Computed values

BCaPt3 (P-6m2); PBEsol; lowest optical-branch frequency at the BZ center (negative for an imaginary mode): 90.29 cm^-1; basal-plane resistivity due to electron-phonon scattering at 300 K: 7.873 μΩ-cm; phonon-induced electrical resistivity in the c direction at 300 K: 8.216 μΩ-cm; λ: 0.112; electron mean free path λ (300 K): 35.52 nm
Co4Ga3Ge (P4/mmm), +0.5% [110] uniaxial strain; PBEsol+DMFT; maximum dynamically screened moment of a d shell in the paramagnetic state: 0.306 μ_B; largest instantaneous d-shell magnetic moment: 1.383 μ_B; m*/m_band: 1.572
Ag2Al2La (I4/mmm), biaxially strained by -0.75% in the (110) plane; PBEsol; theoretical band gap: 0.00 eV
BaLi2AlS4 (I222); PBEsol; electronic DOS in a window of about ±0.2 eV centered on the Fermi energy: 0.971 states/eV per atom; VRH shear modulus G: 12.12 GPa; Young's modulus (Voigt–Reuss–Hill average): 33.18 GPa; Poisson's ratio (Hill): 0.369; longitudinal sound speed in the polycrystalline material: 4.449 km/s; transverse acoustic velocity v_T in polycrystalline form: 2.028 km/s